DFT results

transition-state theory on optB88-vdW//r2SCAN+rVV10 predicts that the reaction SiH2(NEt2)2 → C8H21N2Si* + H* (by C-H scission; SiH2(NEt2)2 = bis(diethylamino)silane) at a full inhibitor layer of aniline (bound by aniline → C6H6N* + ½ H2; 5.4 per nm²) on clean Cu(111) surface (supercell area 1.48 nm², p_gas = 10 Pa) (remark: not checked against measurements; a surface atom is drawn up, over an unknown barrier; from a constrained structure, not a true saddle; with estimated vibrations) has an Arrhenius activation energy of the reaction from the adsorbed state at 250 °C of 2.41 eV, a log10 of the first-order rate constant for reaction of the adsorbed species, in s⁻¹, at 250 °C of -11.0 and a log10 of the fraction of impinging molecules that react at 250 °C of -23.6.